With RPBE, we obtain for an adsorbed Pt monomer on compressively strained Co(0001) (1.5%, biaxial) (remark: not checked against measurements) an adatom migration barrier for hopping in the most favorable direction of 0.133 eV.

With r2SCAN+rVV10, we obtain for a single Re adatom on bare GaN(10-10) (remark: this method missed its lab check on barriers; a lower site may have been missed; the adatom is metastable, as it's lower once it enters or rearranges the surface; assumes that the spin changes freely along the path) an adatom migration barrier for hopping in the most favorable direction of 0.665 eV and a hopping diffusion barrier along the second easiest direction of 1.895 eV.

Calculations on a single Y adatom on θ-TaN(0001), with a full layer of NH in the places of the next N with r2SCAN+rVV10 (remark: this method missed its lab check on barriers; it has partly or wholly broken a bond of the surface; the program warned about an electronic state; the slab's magnetism may be an artefact; an idealized termination) yield an adatom migration barrier for hopping in the most favorable direction of 1.626 eV.

Calculations on a single C adatom on bare InAs(110) with rev-vdW-DF2 (remark: the same calculation in r2SCAN+rVV10 missed its lab check on barriers; the adatom is metastable, as it's lower once it enters or rearranges the surface; it may sink or react before it hops; assumes that the spin changes freely along the path) yield an adatom migration barrier for hopping in the most favorable direction of 0.966 eV and a hopping diffusion barrier along the second easiest direction of 1.819 eV.

Calculations on an adsorbed Au monomer on compressively strained W(110) (1.5%, biaxial) with RPBE (remark: not checked against measurements) yield an adatom migration barrier for hopping in the most favorable direction of 0.188 eV.

Calculations on a single bismuth adatom supported on monolayer ZrS₂ in the 1T phase with GGA-PBEsol (remark: the same calculation in r2SCAN+rVV10 missed its lab check on barriers) yield an adatom migration barrier for hopping in the most favorable direction of 0.413 eV.

Calculations on a single Ru adatom on Pt(111) with a quarter monolayer of C with r2SCAN+rVV10 (remark: not checked against measurements; the search for paths was incomplete; a lower route may have been missed; the program warned about an electronic state; the added element's arrangement is assumed) yield an adatom migration barrier for hopping in the most favorable direction of 1.207 eV.

With r2SCAN+rVV10, we obtain for a single Na adatom on Ru(0001) (remark: this method missed its lab check on barriers; the program warned about an electronic state) an adatom migration barrier for hopping in the most favorable direction of 0.009 eV.